DFT results

With r2SCAN, we obtain for Mn₂Rh₃Sb [P-3m1, trigonal] a lowest optical phonon frequency at Γ (imaginary shown as negative) of 134.6 cm^-1. With PBEsol, we obtain for Ca₃Hg₃As₂Sb [P-62m, hexagonal] a lowest optical phonon frequency at Γ (imaginary shown as negative) of 33.86 cm^-1.